Calculated properties

Within DFT-PBEsol, V3O in C2/m is found to have a volume of 10.9 Å³/atom.